At the LDA level, Mg2SiGeO6 [R3] shows a ΔE_f of -2.80 eV atom⁻¹.

At the PET-OMat-S (machine-learned potential) level, CoPdSi₄ [R3̄m] shows a min. optical phonon freq. at Γ (imag. as negative) of 82.12 cm^-1.

According to TASK, AgNaO [Cmme] has a calculated direct gap E_g,dir of 2.156 eV.

According to PBEsol+D3(BJ), BaO₃Se [P2₁/m] has a cell volume per atom of 16.4 Å³/atom.

According to PET-MAD-S 1.6 (machine-learned potential), Ti2C [Fd-3m] has a ΔE_f of -0.80 eV atom⁻¹.

At the PET-OMat-S (machine-learned potential) level, MgPd3Ag2 [P-3m1] shows a cell volume per atom of 16.4 Å³/atom.

At the HSE06 level, Ba₃OSe₂ [P3̄m1] (at the lattice parameters of Ba₃OS₂) shows a calculated direct gap E_g,dir of 2.851 eV.

According to AM05, Ba2CdO3 [Immm] (remark: doubtful: it includes the strain energy of another functional's geometry) has a ΔE_f of -1.93 eV atom⁻¹.

According to r²SCAN, BMgPtRh₂ [P4/mmm] has a ΔE_f of -0.50 eV atom⁻¹.

At the PBEsol level, TiTaRe2Mo4 [R-3m] shows a ΔE_f of -0.18 eV atom⁻¹.

At the r²SCAN level, GaI₄Li [I4̄] shows a static k value of 4.9.

At the r²SCAN level, Cu₂RuTi [P4/mmm] shows a basal-plane ρλ of 41.15 10⁻¹⁶ Ω m² and a ρ_0λ along c of 28.13 10⁻¹⁶ Ω m².